First-principles data

Task: estimate the HSE06+D3 result for SiHF<sub>3</sub> in Cmc2<sub>1</sub> (at 4.5 gigapascals).
Answer: lattice constant a 5.353 Å, lattice constant b 5.485 Å, lattice constant c 7.655 Å, density 2.544 g/cm³, mean distance to the nearest neighbour 1.524 Å and shortest distance from H to its first shell of neighbours 1.443 Å

Task: estimate the PBEsol on HSE06 bands with spin–orbit coupling result for GaAl<sub>2</sub>P<sub>2</sub>Sb in I-4m2 (-2.4% [001] uniaxial strain).
Answer: electron mobility at 300 K (mean over directions) 322.1 cm²/(V s), electron mobility at 300 K (along the stress) 52.93 cm²/(V s), electron mobility at 300 K (across the stress, on average) 456.6 cm²/(V s), hole mobility at 300 K (mean over directions) 532.7 cm²/(V s), hole mobility at 300 K (along the stress) 312.9 cm²/(V s) and hole mobility at 300 K (across the stress, on average) 642.6 cm²/(V s)

Q: What does DFT-PBEsol give for CaNi<sub>4</sub>O<sub>8</sub> in R-3m (-0.5% [0001] uniaxial strain)?
A: The net moment is 0.14 μB/atom.

Task: estimate the DFT-r2SCAN result for Br6K2LaRb in R3.
Answer: energy of formation -2.22 eV/atom

Q: What does DFT-PBEsol give for Ge<sub>3</sub>Si in P-3m1?
A: The volume is 22.0 Å³/atom.

Task: estimate the rVV10 result for Ta2WVS8 in Pmm2.
Answer: energy of formation -1.04 eV/atom

Q: What does PET-OMat-S (machine-learned potential) give for TaNb<sub>4</sub>VC<sub>3</sub> in P3m1?
A: The bulk modulus is 214 GPa.

Task: estimate the rev-vdW-DF2 result for SnZnSe<sub>2</sub> in R3m.
Answer: lowest optical phonon at the zone centre (negative if imaginary) 34.98 cm⁻¹

Q: What does DD-RSH-CAM give for SrO<sub>2</sub> in C2/c?
A: The calculated band gap is 7.42 eV.

Task: estimate the rVV10 result for Zr<sub>3</sub>S<sub>5</sub>Se in R3.
Answer: lowest optical phonon at the zone centre (negative if imaginary) 59.36 cm⁻¹

Q: What does DFT-PBEsol give for LiMnBr<sub>4</sub> in I-4?
A: The density is 3.573 g/cm³, the mean distance to the nearest neighbour is 2.382 Å, the lattice constant a is 6.682 Å, the lattice constant c is 7.942 Å and the mean distance from the Mn site to its 4 nearest neighbours is 2.347 Å.

Task: estimate the DFT-PBEsol result for Rb<sub>2</sub>ZnGeSe<sub>4</sub> in I-42m.
Answer: bulk modulus 24 GPa

Q: What does MEAM (force field) give for Cr<sub>2</sub>Co in Fd-3m (biaxially strained by -1.5% in the (111) plane, cell otherwise fixed)?
A: The lowest optical phonon at the zone centre (negative if imaginary) is 385.8 cm⁻¹.

Q: What does SCAN+rVV10 give for OsN<sub>2</sub> in Pnnm?
A: The volume is 9.0 Å³/atom.

Q: What does DFT-PBEsol give for CsK2P in Fm-3m?
A: The calculated smallest direct gap is 1.265 eV.

Task: estimate the DFT-PBEsol result for Al<sub>2</sub>STe<sub>2</sub> in I4<sub>1</sub>md.
Answer: lowest optical phonon at the zone centre (negative if imaginary) 39.99 cm⁻¹, mean electronic relative permittivity 5.699 and long-wavelength refractive index (mean over directions) 2.387